At the r2SCAN+rVV10 level, Lu2O2(SO4) [I-42m] shows a cell volume per atom of 11.9 Å^3/atom.